First-principles data

Al₂GeTe in I-42d, tetragonal, elements: Ge and Te / HSE06 / lowest E_f(Ge_Te + Te_Ge) 0.73 eV